First-principles data

At the GGA-PBEsol level, the Co_Pd defect (site 1 of 5) in Pd12Hf3Mg in P4/mmm (1 in 24) shows a substitution energy of 1.27 eV.
According to HSE, a neutral Au vacancy in Nb6NiAu in Pm-3 (32-atom cell) has a density of states within about 0.4 eV of the Fermi level of 0.884 states/eV per atom.
According to HSE, Pb substituting for Ta in Ta2VO6 in P42/mnm (1 in 8) (remark: not the ground state) has a computed gap between filled and empty levels of 0.000 eV, a net spin moment of the cell of 9 μB and a largest spin moment on one atom of 2.197 μB.
At the HSE level, a (100)-oriented Ru2LaSi2N surface in I4/mmm (4.1 Å film) shows a work function of 4.31 eV.